compound  space group  method  remark  ΔEf [eV/atom]
HfAuNiZn intermetallic  F-43m  r2SCAN meta-GGA  -  -0.4
Ba2TiSnO6  Fm-3m  DFT-LDA  -  -3.0
Cd3HgSb4AsP3  Cm  rSCAN  doubtful: it includes the strain energy of another functional's geometry  0.2
Zr2TeSe  Imma  vdW-DF3-opt1  -  -1.1